DFT results

Task: estimate the harmonic transition-state theory on rev-vdW-DF2 result for the elementary step CHNH2* + * → CHNH* + H* on C54-TiSi2(111) with Si termination (remark: this method missed its lab check on barriers).
Answer: log10 of the forward rate constant in s⁻¹ (200 °C) 3.6, log10 of the forward rate constant in s⁻¹ (300 °C) 5.2, log10 of the forward rate constant in s⁻¹ (400 °C) 6.3 and log10 of the backward rate constant in s⁻¹ (300 °C, per site at unit coverages) 0.5

Q: What does harmonic transition-state theory on RPBE//rev-vdW-DF2 give for the reaction Ir(CH2CHCH2)* → Ir(CH2CCH2)* + H* on Ir(111)?
A: The log10 of the forward rate constant in s⁻¹ (200 °C) is -1.7, the log10 of the forward rate constant in s⁻¹ (300 °C) is 0.7, the log10 of the forward rate constant in s⁻¹ (400 °C) is 2.4 and the log10 of the backward rate constant in s⁻¹ (300 °C, per site at unit coverages) is 7.5.

Q: What does harmonic transition-state theory on RPBE//rev-vdW-DF2 give for the reaction Ru(tmm)(CO)2* → Ru(tmm)(CO)* + CO* on Ru(10-15) (tmm: trimethylenemethane)?
A: The log10 of the forward rate constant in s⁻¹ (200 °C) is 13.0, the log10 of the forward rate constant in s⁻¹ (300 °C) is 13.1, the log10 of the forward rate constant in s⁻¹ (400 °C) is 13.1 and the log10 of the backward rate constant in s⁻¹ (300 °C, per site at unit coverages) is 10.1.

Task: estimate the harmonic transition-state theory on rev-vdW-DF2 result for the reaction SiH2N(CH3)2* → N(CH3)2* + SiH2* on Mo(110) (remark: this method missed its lab check on barriers).
Answer: log10 of the forward rate constant in s⁻¹ (200 °C) 9.2, log10 of the forward rate constant in s⁻¹ (300 °C) 10.0, log10 of the forward rate constant in s⁻¹ (400 °C) 10.5 and log10 of the backward rate constant in s⁻¹ (300 °C, per site at unit coverages) 5.9

Task: estimate the harmonic transition-state theory on optB88-vdW//rev-vdW-DF2 result for the Cl-transfer step from adsorbed Al(CH3)3Cl to the Co(0001) surface, Al(CH3)3Cl* → Al(CH3)3* + Cl* (remark: the same calculation in rev-vdW-DF2 missed its lab check on barriers; a bond is so stretched that an adsorbate may be little more than its pieces; only an estimate, as no saddle converged; a reactant or product has no intact minimum).
Answer: log10 of the forward rate constant in s⁻¹ (200 °C) 10.0, log10 of the forward rate constant in s⁻¹ (300 °C) 10.4 and log10 of the forward rate constant in s⁻¹ (400 °C) 10.6

Task: estimate the harmonic transition-state theory on RPBE//rev-vdW-DF2 result for the reaction SiCl3N(C(CH3)(NCH3))(CH3)* → SiCl2N(C(CH3)(NCH3))(CH3)* + Cl* on Ru/Si-terminated CsCl-type RuSi(110) (remark: an adsorbed state has a lower form, perhaps behind a barrier; a lower, chelated state may have been missed; the reactant is unbound in this method, so this means little).
Answer: log10 of the forward rate constant in s⁻¹ (200 °C) -2.0, log10 of the forward rate constant in s⁻¹ (300 °C) 0.4 and log10 of the forward rate constant in s⁻¹ (400 °C) 2.2

Task: estimate the harmonic transition-state theory on rev-vdW-DF2 result for the reaction MoOCl* → MoCl* + O* on Si-terminated Mo3Si(110) (remark: this method missed its lab check on barriers; no saddle was found on the path).
Answer: log10 of the forward rate constant in s⁻¹ (200 °C) 4.1, log10 of the forward rate constant in s⁻¹ (300 °C) 5.8, log10 of the forward rate constant in s⁻¹ (400 °C) 7.0 and log10 of the backward rate constant in s⁻¹ (300 °C, per site at unit coverages) 8.3

Q: What does harmonic transition-state theory on optB88-vdW//rev-vdW-DF2 give for the reaction NO* → N* + O* on Al/Co-terminated CoAl(110) (remark: the same calculation in rev-vdW-DF2 missed its lab check on barriers)?
A: The log10 of the forward rate constant in s⁻¹ (200 °C) is 10.3, the log10 of the forward rate constant in s⁻¹ (300 °C) is 10.7, the log10 of the forward rate constant in s⁻¹ (400 °C) is 11.0 and the log10 of the backward rate constant in s⁻¹ (300 °C, per site at unit coverages) is -9.5.

Task: estimate the harmonic transition-state theory on rev-vdW-DF2 result for SiH3N(CH3)2(a) → SiH2N(CH3)2(a) + H(a) on the Si-terminated (112) face of the tetragonal polymorph of MoSi2 (remark: this method missed its lab check on barriers; the saddle has no imaginary mode on a rigid slab).
Answer: log10 of the forward rate constant in s⁻¹ (200 °C) 8.1, log10 of the forward rate constant in s⁻¹ (300 °C) 8.7, log10 of the forward rate constant in s⁻¹ (400 °C) 9.2, log10 of the backward rate constant in s⁻¹ (300 °C, per site at unit coverages) 0.6 and log10 of the reaction probability per collision from the gas (300 °C) 0.0

Task: estimate the harmonic transition-state theory on optB88-vdW//rev-vdW-DF2 result for the reaction Rh(CH2CHCH2)3* → Rh(CH2CHCH2)2(CH2CHCH)* + H* on Rh(111) precovered with 3.8 NH per nm² (1.57 nm² cell) (remark: the same calculation in rev-vdW-DF2 missed its lab check on clean surfaces' barriers; may be too fast, as any rise to the separated fragments isn't counted).
Answer: log10 of the forward rate constant in s⁻¹ (200 °C) 4.5, log10 of the forward rate constant in s⁻¹ (300 °C) 6.1 and log10 of the forward rate constant in s⁻¹ (400 °C) 7.2

Task: estimate the harmonic transition-state theory on r2SCAN+rVV10//rev-vdW-DF2 result for the reaction Ta(HCl)(NH2)Cl* → Ta(NH2)Cl* + HCl* on N-terminated ε-TaN(10-11) (remark: the same calculation in rev-vdW-DF2 missed its lab check on barriers; a reactant or product has no intact minimum; further bonds break past the saddle).
Answer: log10 of the forward rate constant in s⁻¹ (200 °C) 6.2, log10 of the forward rate constant in s⁻¹ (300 °C) 7.3 and log10 of the forward rate constant in s⁻¹ (400 °C) 8.1

Q: What does harmonic transition-state theory on rev-vdW-DF2 give for CH3O(a) → HCHO(a) + H(a) on CoSi(100)-Co/Si (remark: this method missed its lab check on barriers)?
A: The log10 of the forward rate constant in s⁻¹ (200 °C) is 6.2, the log10 of the forward rate constant in s⁻¹ (300 °C) is 7.3, the log10 of the forward rate constant in s⁻¹ (400 °C) is 8.1 and the log10 of the backward rate constant in s⁻¹ (300 °C, per site at unit coverages) is 10.9.